DFT results

Formula & Case & Theory & Remark & Result \\
\hline
an O vacancy near the interface of monoclinic HfO2(001) on amorphous SiO2 & 0.5 Å into the monoclinic HfO2 from interface 2, at a site bonded to 2 Hf + 1 Si & HSE & one site in one model; this method missed its lab check & effective correlation energy U for defect charge q = -1 0.55 eV \\
amorphous In-Zn oxide (In:Zn = 1:3) & In atom (bonded to 6 O; 3.13 Å from the defect) at interstitial H (charge -1; as H on metal; nearest metals Zn at 1.6 Å, Zn at 1.9 Å, In at 2.9 Å, Zn at 3.0 Å and Zn at 3.0 Å) & HSE06 on r2SCAN geometries & such values missed their lab check, which had only other elements; a learned potential made the glass; usually not the lowest form at this charge & ¹¹⁵In quadrupole coupling C_Q (eQV_zz/h) 246 MHz \\